First-principles data

We ran PBEsol+DMFT on ScCo2Zr [#225] and found that its calculated band gap Eg is 0.00 eV.